DFT results

* InGaZnO₄ in a low-density amorphous state at 5.24 g/cm³, In atom (with a share of the trapped electrons; neighbours O at 2.06, 2.21, 2.23, 2.31 and 2.33 Å; nearest metal In at 2.74 Å; 2.71 Å from the defect) at interstitial H (charge -1; as a hydroxyl; nearest metals Zn at 2.6 Å, In at 2.7 Å, In at 2.7 Å, Ga at 3.0 Å and Ga at 3.3 Å): r2SCAN (remark: such values missed their lab check, which had only other elements; a learned potential made the glass; metals trap two of the electrons, and in HSE06 such forms are almost never as stable as charge +1; includes a lasting rearrangement of the glass) QCC C_Q for In-115 249 MHz, EFG asymmetry parameter η 0.18
* amorphous InGaZnO_x (In/Ga/Zn molar ratio 2/1/1), In atom (with a share of the trapped electrons; neighbours O at 2.11, 2.20, 2.28 and 2.28 Å; nearest metal In at 2.91 Å; 2.24 Å from the defect) at an O vacancy (charge 0; the missing O was bonded to 4 In; nearest metals In at 1.9 Å, In at 2.2 Å, In at 2.6 Å, In at 2.7 Å and Zn at 3.2 Å): LAK on r2SCAN geometries (remark: such values missed their lab check, which had only other elements; a learned potential made the glass) QCC C_Q for In-115 -195 MHz, EFG asymmetry parameter η 0.32